| compound | symmetry | case | observed | functional | enthalpy of formation [eV atom⁻¹] |
|---|---|---|---|---|---|
| Ca2Co2Si | C2/c | - | - | DFT-r2SCAN | -0.14 |
| trigonal K2ZnAc2S5 | P3m1 | - | - | r²SCAN+rVV10 | -1.86 |
| orthorhombic MnNiP | Pnma | - | - | r²SCAN+rVV10 | -0.66 |
| BaSrHf2Te6 | Pmn21 | - | - | r²SCAN+rVV10 | -1.36 |
| rhombohedral Ag2Te | R3 | - | Ag2Te (P21/c): formation enthalpy = -37.24 kJ/mol, or -0.1287 eV/atom | DFT-PBE | 0.06 |
| monoclinic NiMn2Cr2O8 | C2/m | - | - | DFT-r2SCAN | -1.97 |
| Bi2Ge2S5 | P-3m1 | - | - | DFT-PBE | -0.28 |
| monoclinic LaLuF6 | P21/m | without spin polarization | - | DFT-r2SCAN | -4.43 |
| triclinic SbIF8 | P-1 | - | - | r²SCAN+rVV10 | -2.08 |
| BaLaFe2O6 | P4/mmm | - | - | r²SCAN+U | -2.52 |
| orthorhombic Ba2Y2Sc4O11 | Amm2 | - | - | DFT-PBE | -3.29 |
| trigonal Tl2PtF6 | P-3m1 | - | - | DFT-PBE | -1.68 |
| hexagonal TbB3O6 | P63 | - | - | DFT-PBE | -2.54 |
| SrFeH8 | P4/nmm | - | - | DFT-r2SCAN | -0.21 |
| K2CuVS4 | Fddd | - | - | DFT-PBE | -1.04 |
| rhombohedral CoMn(BO3)2 | R-3 | - | - | r²SCAN+U | -2.16 |
| Ta3V2WSi | Cmm2 | - | - | DFT-r2SCAN | -0.24 |
| trigonal MnInZrF9 | P3m1 | - | - | DFT-r2SCAN | -3.31 |
| tetragonal ScZn2Sn | P4/mmm | - | - | DFT-r2SCAN | -0.38 |
| RbRa2Ta3O10 | Amm2 | - | - | DFT-HSE06 | -2.90 |
| ScNi3B2 | P6/mmm | - | - | DFT-r2SCAN | -0.51 |
| Tl2BaCl4 | P4/mmm | - | - | r²SCAN+rVV10 | -1.94 |
| hexagonal Li15Sn2Si | P6/mmm | - | - | DFT-r2SCAN | -0.26 |
| monoclinic Li2Cu(CN)3 | Cm | - | - | DFT-r2SCAN | -0.13 |
| rhombohedral Lu2AuO2F3 | R-3m | - | - | DFT-r2SCAN | -3.31 |
| hexagonal Th2Os3Ir3Si4 | P6/mmm | without spin polarization | - | DFT-r2SCAN | -0.79 |
| monoclinic Ni9O10 | P2/m | - | - | r²SCAN+U | -1.12 |
| orthorhombic K2AgSb | Cmcm | - | - | DFT-HSE06 | -0.47 |
| orthorhombic Y2Ni2Si | Immm | - | - | DFT-r2SCAN | -0.64 |
| CsNaBaO2 | P-3m1 | - | - | rev-vdW-DF2 | -1.83 |
| EuPdZn | Pnma | - | - | DFT-r2SCAN | -0.65 |
| orthorhombic K3InBr4 | Fmm2 | - | - | r²SCAN+rVV10 | -1.65 |